zinc-blende GaSb (F-43m), interstitial Ag by r2SCAN+rVV10 -> Bader charge of the Ag atom in charge state +1 0.11 e